Computed values

DFT-HSE06 predicts that BeZn5S3Se3 (space group Cm) has a computed widest band gap in the vicinity of the Fermi level of 2.907 eV and a computed HOMO-LUMO energy gap ΔE_HL of 2.907 eV.

DFT-HSE06 gives a substitutional Te impurity at the Br site (TeBr) in Rb2CuAuCl2Br4 (space group I4/mmm) (1 in 12) a computed widest band gap in the vicinity of the Fermi level of 1.373 eV, a computed HOMO-LUMO energy gap ΔE_HL of 0.870 eV, a cell spin magnetic moment of 1 μB and a largest single-site spin moment (m_max) of 0.489 μB.

DFT-HSE06 predicts that a neutral S-on-Cu antisite defect (SCu) in KCuS (space group P6_3/mmc) (24-atom cell) (remark: doubtful: a missing or small moment may come from starting with too little spin, or none) has a computed widest band gap in the vicinity of the Fermi level of 0.817 eV.

B3LYP gives Bi substituting for Se in Al2Se2Te (space group I41md) (1 in 16) a computed widest band gap in the vicinity of the Fermi level of 1.901 eV, a computed HOMO-LUMO energy gap ΔE_HL of 1.202 eV, a cell spin magnetic moment of 1 μB and a largest single-site spin moment (m_max) of 0.226 μB.